First-principles data

BiPbAgCl6 [P-31c]
functional: r2SCAN shifted to the HSE06 gap + SOC
n(E ⊥ c) at 589 nm: 2.29
refractive index for 589 nm light polarised parallel to the c-axis: 2.28